When In1 Mn2 Zr2 (Cmmm, #65) is calculated with r2SCAN+SOC, the orbital moments (spins along b, Mn) is 0.000 μB and the orbital moments (spins along c, Mn) is 0.004 μB.